r²SCAN+rVV10 run on Pb3SSeTe (100) surface (C2/m, no. 12), slab thickness = 13.0 Å finished: specific surface energy = 0.43 J m-2